{"compound": "zincblende SiGe", "system": "Sn–F complex (Sn(Ge)–F(i)), ordered alloy", "method": "HSE06", "remark": "Sn_Ge(0) can rearrange into a lower defect; F_i(+1) can rearrange into a lower defect; F_i can rearrange into a lower defect", "pairing energy (> 0 is attractive) for Sn(Ge)⁰ + F(i)⁺ -> (Sn(Ge)–F(i))⁺ [eV]": 0.06}
{"compound": "monoclinic ZrO2", "space_group": "P21/c", "system": "Ge on Zr's site next to interstitial F", "method": "HSE06", "remark": "Ge_Zr–F_i(+2) can rearrange into a lower defect; Ge_Zr–F_i can rearrange into a lower defect; the host may rearrange around Ge_Zr–F_i(+2); F_i(+1) can rearrange into a lower defect; F_i can rearrange into a lower defect", "pairing energy (> 0 is attractive) for Fermi level at the host's own trapped hole's level [eV]": 0.14}